First-principles data

ZnGa$_{3}$Al$_{12}$ (P4/mmm, #123); DFT (r2SCAN); nearest neighbours (Al–Al) 2.80 Å; nearest neighbours (Zn–Al) 2.80 Å; nearest neighbours (Ga–Al) 2.83 Å
Y$_{3}$MoC$_{3}$ (Cmcm, #63); DFT (r2SCAN); nearest neighbours (Mo–C) 1.95 Å; nearest neighbours (Y–C) 2.48 Å
AuAsO3 (C2/m); DFT (r2SCAN); nearest neighbours (As–O) 1.81 Å; nearest neighbours (Au–O) 2.08 Å
Cs$_{5}$Au$_{2}$ (C2/c, #15); DFT (r2SCAN); nearest neighbours (Cs–Au) 3.69 Å
Ag7Zn5 (C2/m); DFT (r2SCAN); nearest neighbours (Zn–Zn) 2.68 Å; nearest neighbours (Ag–Zn) 2.71 Å
FeRh$_{12}$B$_{6}$ (Im-3, #204); DFT (r2SCAN); nearest neighbours (B–B) 1.81 Å; nearest neighbours (Rh–B) 2.10 Å; nearest neighbours (Fe–Rh) 2.70 Å
PdCu$_{3}$Al$_{2}$ (Fddd, #70); DFT (r2SCAN); nearest neighbours (Cu–Cu) 2.46 Å; nearest neighbours (Cu–Al) 2.55 Å; nearest neighbours (Pd–Cu) 2.58 Å
Mg$_{3}$CuGa$_{3}$ (C2/m, #12); DFT (r2SCAN); nearest neighbours (Cu–Ga) 2.40 Å; nearest neighbours (Ga–Ga) 2.51 Å; nearest neighbours (Mg–Ga) 2.73 Å; nearest neighbours (Mg–Cu) 2.83 Å
Nb$_{4}$Ir$_{5}$Al (P4/mmm, #123); DFT (r2SCAN); nearest neighbours (Ir–Al) 2.58 Å; nearest neighbours (Nb–Ir) 2.79 Å
K$_{2}$HgZn$_{2}$H$_{6}$ (P-1, #2); DFT (r2SCAN); nearest neighbours (Zn–H) 1.58 Å; nearest neighbours (K–H) 2.56 Å; nearest neighbours (Hg–H) 3.29 Å
Ca$_{4}$Pd$_{2}$Zn$_{3}$ (C2/m, #12); DFT (r2SCAN); nearest neighbours (Pd–Zn) 2.58 Å; nearest neighbours (Ca–Pd) 2.88 Å
K$_{3}$AgMg$_{2}$Cl$_{9}$ (C2/m, #12); r2SCAN+rVV10; nearest neighbours (Ag–Cl) 2.40 Å; nearest neighbours (Mg–Cl) 2.44 Å; nearest neighbours (K–Cl) 3.08 Å
Sc$_{4}$MgRh$_{2}$Zn (R-3m, #166); DFT (r2SCAN); nearest neighbours (Sc–Zn) 2.79 Å; nearest neighbours (Sc–Rh) 2.82 Å; nearest neighbours (Sc–Mg) 2.89 Å
VW$_{3}$Mo$_{8}$ (Immm, #71); DFT (r2SCAN); nearest neighbours (Mo–Mo) 2.71 Å; nearest neighbours (V–Mo) 2.71 Å; nearest neighbours (W–Mo) 2.71 Å
Hf$_{2}$Zr$_{3}$NbN$_{6}$ (C2/m, #12); DFT (r2SCAN); nearest neighbours (Hf–N) 2.22 Å; nearest neighbours (Zr–N) 2.24 Å; nearest neighbours (Nb–N) 2.28 Å
Y$_{2}$Rh$_{4}$SnGe$_{3}$ (P-4m2, #115); DFT (r2SCAN); nearest neighbours (Rh–Ge) 2.39 Å; nearest neighbours (Rh–Sn) 2.58 Å; nearest neighbours (Y–Rh) 3.17 Å
Sr$_{3}$MgGa$_{3}$ (Cmcm, #63); DFT (r2SCAN); nearest neighbours (Ga–Ga) 2.70 Å; nearest neighbours (Mg–Ga) 2.90 Å; nearest neighbours (Sr–Ga) 3.32 Å
CaNi12 (I4/mmm); DFT (r2SCAN); nearest neighbours (Ni–Ni) 2.32 Å; nearest neighbours (Ca–Ni) 2.91 Å
Fr$_{2}$PtSb (Amm2, #38); r2SCAN+rVV10; nearest neighbours (Pt–Sb) 2.56 Å; nearest neighbours (Fr–Pt) 3.48 Å
Rb$_{2}$TiF$_{5}$ (Immm, #71); r2SCAN+U; nearest neighbours (Ti–F) 1.96 Å; nearest neighbours (Rb–F) 2.77 Å
Ba5PbI4 (I4/m); r2SCAN+rVV10; nearest neighbours (Ba–Pb) 3.38 Å; nearest neighbours (Ba–I) 3.51 Å
MnCoPt2 (P4/mmm); DFT (r2SCAN); nearest neighbours (Co–Pt) 2.68 Å; nearest neighbours (Mn–Pt) 2.68 Å
La$_{4}$Sn$_{2}$Sb (I-42d, #122); DFT (r2SCAN); nearest neighbours (La–Sn) 3.24 Å; nearest neighbours (La–Sb) 3.26 Å
Ni$_{8}$Pt$_{3}$Ga (Cm, #8); DFT (r2SCAN); nearest neighbours (Ni–Ni) 2.44 Å; nearest neighbours (Ni–Ga) 2.50 Å; nearest neighbours (Ni–Pt) 2.52 Å